Computed values

Calculations on RP-phase Ca$_{4}$Ti$_{3}$O$_{10}$ (relaxed to zero stress) with r2SCAN+rVV10 (remark: not checked against measurements; the Ruddlesden-Popper cell can't hold tilts that may lower it) yield an energy relative to 3 perovskite CaTiO3 + 1 rock-salt CaO of 150.9 meV per formula unit.